| Compound | Symmetry | System | Functional | Remark | Result |
|---|---|---|---|---|---|
| ScTi4Rh5 | P4/mmm | - | r2SCAN-L | - | D(E) averaged from about 0.4 eV below to about 0.4 eV above EF 1.086 states/eV per atom |
| tetragonal InMgCa | I4/mmm | Ag-on-Mg substitution, 1 out of 10 | r2SCAN | - | D(E) averaged from about 0.4 eV below to about 0.4 eV above EF 0.573 states/eV per atom |
| tetragonal GaZn3Ba | I4mm | neutral Zn vacancy defect (4-fold site), pure-element reservoirs, 25-atom supercell | r2SCAN | - | energy of formation 0.60 eV |
| hexagonal GaInSeTe | P63mc | 2D sheet, 2-layer | rVV10 | - | energy of cleavage 0.34 J/m² |
| (010) monoclinic Al2GaInN4 surface | C2/m | 7.5 Å thick film | r2SCAN+D4 | - | work function 4.58 eV |
| trigonal SnZn8Mg3 | P3m1 | neutral Zn vacancy defect (site 2 of 4), 36-atom host supercell | vdW-DF2 | - | D(E) averaged from about 0.4 eV below to about 0.4 eV above EF 0.322 states/eV per atom |
| Mg3ZnAg2F10 | Cm | - | LDA | - | formation energy referenced to the Cmcm phases of Mg2AgF5 and Zn2AgF5 0.058 meV per atom |
| dinickel orthosilicate spinel | - | Li-on-Ni substitution, 1 out of 8 | r2SCAN | - | substitution energy -1.16 eV |
| monoclinic MnGeCl4 | C2/m | 2D sheet, 2-layer | r2SCAN+rVV10 | - | magnetization M 0.83 Bohr magnetons per atom |
| orthorhombic tungsten(IV) sulfide | Pmn21 | - | vdW-DF2 | - | D(E) averaged from about 0.4 eV below to about 0.4 eV above EF 0.295 states/eV per atom |
| tetragonal In2CuMn | P4/mmm | - | HSE06 | doubtful: it relaxed to a cell whose proportions differ from the given one's by over 8% | theoretical electronic band gap 0.00 eV |
| monoclinic SnV2ZrSe8 | P2/m | Hf-on-vanadium substitution (site 1 of 2), 1 out of 4 | SOGGA | - | D(E) averaged from about 0.4 eV below to about 0.4 eV above EF 0.501 states/eV per atom; degree of spin polarisation around EF 52.95 %; total spin moment ms of the cell 2.783 μB; highest spin moment of any atom 1.336 μB |
| anti-bixbyite trizinc dinitride | - | S-on-N substitution (site 2 of 2), 1 out of 16 | PBEsol | doubtful | substitution energy -0.26 eV |
| MgYPt2 | - | (110) film, about 7 Å thick, with Al for the outermost Mg | LDA (VWN) | - | D(E) averaged from about 0.2 eV below to about 0.2 eV above EF 0.347 states/eV per atom |
| NbW2 | Cmmm | (010) surface, 13.5 Å film | r2SCAN | - | D(E) averaged from about 0.2 eV below to about 0.2 eV above EF 0.634 states/eV per atom |
| (11-20) hexagonal AuLaGe surface | P-6m2 | 8.8 Å thick film | r2SCAN | - | γ_surf 1.19 J/m² |
| tetragonal CuBa2Si2O7 | P-421m | - | LDA | - | highest spin moment of any atom 0.103 μB |
| orthorhombic GaZn3Sr4 | Pmm2 | neutral Zn vacancy defect (site 1 of 3), pure-element reservoirs, 32-atom supercell | BEEF-vdW | doubtful: it includes the strain energy of another functional's geometry | energy of formation 0.69 eV |
| orthorhombic Al4Ba2Si3Ge | C222 | Sn-on-Si substitution (5-fold site), 1 out of 9 | r2SCAN | - | substitution energy -0.19 eV |
| (11-20) trigonal Al2MoWN4 surface | P3m1 | 6.0 Å thick film | r2SCAN | - | theoretical electronic band gap 0.59 eV |
| orthorhombic CuNi3La | Imma | neutral Ni vacancy defect (8-fold site), pure-element reservoirs, 30-atom supercell | WC | doubtful: it includes the strain energy of another functional's geometry | energy of formation 1.05 eV |
| (11-20) rhombohedral Zn4CdSe2Te3 surface | R3m | 8.4 Å thick film | r2SCAN | - | ionisation energy 5.65 eV |
| tetragonal NiTi3 | P4/mmm | - | r2SCAN+rVV10 | - | D(E) averaged from about 0.4 eV below to about 0.4 eV above EF 1.113 states/eV per atom |
| monoclinic ScTe3 | P21/m | - | LDA | doubtful | D(E) averaged from about 0.4 eV below to about 0.4 eV above EF 0.280 states/eV per atom |